Simulation summary

When Zr4Ti2NbMoSi8 (space group Cm) is calculated with r²SCAN (remark: doubtful: it includes the strain energy of another functional's geometry), the energy of mixing from Zr2TiMoSi4 and Zr2TiNbSi4 in the Pm structure is 1.063 meV/atom.